crystal  symmetry  case  functional  distance between Zn and its nearest neighbor Te in the +2 charge state [Å]  distance between Zn and its nearest neighbor Sb in the 0 charge state [Å]
Bi3SbTe6  R-3m  interstitial Zn, an ordered alloy  DD-RSH-CAM  2.61  2.66